Within transition-state theory on rev-vdW-DF2//r2SCAN+rVV10, the reaction Hf(NMe2)4 → C8H23HfN4* + H* (by C-H scission; Hf(NMe2)4 = tetrakis(dimethylamido)hafnium) at a full inhibitor layer of 1,3-diisopropylimidazol-2-ylidene (bound by IiPr → IiPr*; 1.3 per nm²), less one molecule per cell, on clean (111) surface of copper (1.48 nm² supercell, gas pressure 10 Pa) (remark: not checked against measurements; an unconfirmed saddle; with estimated vibrations) is found to have an Arrhenius activation energy E_a with the adsorbed state as initial state, T = 250 °C of 0.72 eV, a log10 of the surface reaction rate constant relative to the adsorbed state, k in s⁻¹, T = 250 °C of 6.2 and a log10 of the probability of reaction per gas-surface collision at 250 °C of -7.1.
Within transition-state theory on r2SCAN+rVV10, the reaction O-H* + InMe3 → O-InMe2* + CH4 (InMe3 = trimethylindium) at a full inhibitor layer of aniline (bound by aniline + OH* → C6H6N* + H2O; 4.2 per nm²) on amorphous HfO₂ with 6.7 OH per 100 Å² of surface (1.19 nm² supercell, gas pressure 10 Pa) (remark: not checked against measurements; one patch of a glass that a learned potential made; with estimated vibrations) is found to have an Arrhenius activation energy E_a with the adsorbed state as initial state, T = 250 °C of 1.29 eV, a log10 of the prefactor of the reaction from the adsorbed state in s⁻¹ at 250 °C of 9.2, a log10 of the surface reaction rate constant relative to the adsorbed state, k in s⁻¹, T = 250 °C of -3.2, a log10 of the backward rate constant (s⁻¹) at 250 °C of -6.6 and a log10 of the probability of reaction per gas-surface collision at 250 °C of -14.2.
The reaction O-H* + Ru(acac)2(CO)2 → O-Ru(acac)(CO)2* + Hacac (Ru(acac)2(CO)2 = bis(acetylacetonato)dicarbonylruthenium) on TiN(111), with a full layer of O in the places of the next N, and H on one O in three (1.62 nm² cell, gas at 10 Pa) was studied in transition-state theory on rev-vdW-DF2//r2SCAN+rVV10 (remark: this method missed its lab check on sticking probabilities; from a constrained structure, not a true saddle; its electronic state is in doubt; with estimated vibrations), where its Arrhenius activation energy E_a with the adsorbed state as initial state, T = 250 °C equals 0.81 eV, its log10 of the surface reaction rate constant relative to the adsorbed state, k in s⁻¹, T = 250 °C equals 3.3 and its log10 of the probability of reaction per gas-surface collision at 250 °C equals -10.8.
The reaction Ru(tmm)(CO)3 → C7H5O3Ru* + H* (by C-H scission; Ru(tmm)(CO)3 = tricarbonyl(trimethylenemethane)ruthenium) at a full inhibitor layer of acetylacetone (enol) (bound by Hacac → C5H7O2* + ½ H2; 2.7 per nm²) on clean (110) surface of tungsten (1.48 nm² supercell, gas pressure 10 Pa) was studied in transition-state theory on rev-vdW-DF2//r2SCAN+rVV10 (remark: not checked against measurements; an unconfirmed saddle; the top may be a constrained point on the way into the layer; with estimated vibrations), where its Arrhenius activation energy E_a with the adsorbed state as initial state, T = 250 °C equals 2.35 eV, its log10 of the surface reaction rate constant relative to the adsorbed state, k in s⁻¹, T = 250 °C equals -12.3, its log10 of the backward rate constant (s⁻¹) at 250 °C equals 6.3 and its log10 of the probability of reaction per gas-surface collision at 250 °C equals -27.2.
Within transition-state theory on optB88-vdW//r2SCAN+rVV10, the reaction O-H* + Ru(tmm)(CO)3 → O-Ru(CO)3(tmm·H)* (Ru(tmm)(CO)3 = tricarbonyl(trimethylenemethane)ruthenium) at a full inhibitor layer of 1,3-diisopropylimidazol-2-ylidene (bound by IiPr + H* → C9H17N2*; 0.7 per nm²) on amorphous SiO₂ with 4.1 OH per 100 Å² of surface (1.45 nm² supercell, gas pressure 10 Pa) (remark: not checked against measurements; one patch of a glass that a learned potential made; the slab has a lower form; with estimated vibrations) is found to have an Arrhenius activation energy E_a with the adsorbed state as initial state, T = 250 °C of 1.00 eV, a log10 of the surface reaction rate constant relative to the adsorbed state, k in s⁻¹, T = 250 °C of 3.1, a log10 of the backward rate constant (s⁻¹) at 250 °C of 2.5 and a log10 of forward reaction events per site per second at 250 °C, disregarding the reverse reaction of -3.0.
The reaction Hf(NMe2)4 → C8H23HfN4* + H* (by C-H scission; Hf(NMe2)4 = tetrakis(dimethylamido)hafnium) at a full inhibitor layer of p-toluidine (bound by toluidine → C7H8N* + ½ H2; 1.9 per nm²), less one molecule per cell, on bare Ru(0001) (1.57 nm² cell, gas at 10 Pa) was studied in transition-state theory on optB88-vdW//r2SCAN+rVV10 (remark: not checked against measurements; with estimated vibrations), where its Arrhenius activation energy E_a with the adsorbed state as initial state, T = 250 °C equals 0.33 eV, its log10 of the surface reaction rate constant relative to the adsorbed state, k in s⁻¹, T = 250 °C equals 9.9, its log10 of the backward rate constant (s⁻¹) at 250 °C equals 5.8 and its log10 of the probability of reaction per gas-surface collision at 250 °C equals 0.0.